Computed values

We ran r²SCAN+D3(BJ) on a sheet of Hf2ZrSnS8 (C2/m) (1 layer) and found that its hole conductivity effective mass (directional harmonic mean) is 0.379 m_0.
We ran optB88-vdW on Pb substituting for Bi (site 2 of 2) in a sheet of SnGeBi4Te8 (1 in 8) (remark: doubtful: it includes the strain energy of another functional's geometry) and found that its substitution energy is 0.17 eV.
When the CoMo₂Ti₃(110) surface (P4/mmm, no. 123) (8.7 Å thick) is calculated with DFT (r2SCAN) (remark: doubtful), the E_vac − EF is 4.38 eV.
We ran DFT-PBEsol on CoCu₃Sn₆ (P2₁/c, no. 14) and found that its near-Fermi-level density of states (DOS, window half-width ≈ 0.4 eV) is 0.468 states/eV per atom, its Hill shear modulus is 26.07 GPa, its E_VRH is 70.76 GPa, its Poisson's ratio (Hill) is 0.357, its vL (polycrystal) is 3.780 km/s and its transverse wave speed cT in a polycrystalline solid is 1.783 km/s.
When a neutral Fe vacancy in Mg2FeCo3 (R-3m) (24-atom cell) is calculated with DFT-PBEsol, the near-Fermi-level density of states (DOS, window half-width ≈ 0.4 eV) is 1.080 states/eV per atom, the spin polarization ratio near the Fermi energy is -44.60 %, the total magnetic moment per cell is 21.91 μB and the largest local magnetic moment (spin contribution) is 2.307 μB.
When Al₄CrRu₅ (P4/mmm, no. 123) is calculated with DFT-PBEsol, the formation enthalpy is -0.50 eV/atom.
We ran HISS on Y2ScZr3N6 (C2/m) and found that its near-Fermi-level density of states (DOS, window half-width ≈ 0.4 eV) is 0.185 states/eV per atom.
We ran DFT (LDA) on ZrFe4Ge2 (P42/mnm) and found that its magnetic moment per atom is 0.63 μB per atom.
We ran hybrid DFT (HSE06) on neutral Te_Zn (site 4 of 6) in S₃Se₂TeZn₆ (P3m1, no. 156) (36-atom cell, μi = μi(pure element)) and found that its energy of formation is 3.96 eV.
When the Fe₄Ni(101̄1) surface (R3̄m, no. 166) (6.3 Å thick) is calculated with DFT (r2SCAN), the calculated energy gap is 0.00 eV.
When a thin (100)-oriented layer of NbRh₅ (thickness of about 8 Å, with substitution of the outermost Nb by Mo) is calculated with rev-vdW-DF2, the calculated energy gap is 0.00 eV.
We ran HISS on Ba₃C₃N₃Rh (P6₃/m, no. 176) and found that its calculated direct gap Eg,dir is 1.609 eV.
We ran DFT (r2SCAN) on Ir₆ScSi₄ (P6̄m2, no. 187) and found that its a is 6.989 angstrom and its c lattice constant is 3.759 angstrom.
We ran hybrid DFT (HSE06) on the O₆Ti₂U(110) surface (C2/m, no. 12) (3.4 Å thick) and found that its largest local magnetic moment (spin contribution) is 1.601 μB.
When vanadium on the Nb site (site 2 of 2) in CN₄Nb₃Ta₂ (P6̄m2, no. 187) (site fraction 1/12) is calculated with DFT (LDA), the near-Fermi-level density of states (DOS, window half-width ≈ 0.4 eV) is 0.327 states/eV per atom.
We ran DFT (LDA) on CuHf₃ (P4/mmm, no. 123) and found that its near-Fermi-level density of states (DOS, window half-width ≈ 0.4 eV) is 0.921 states/eV per atom.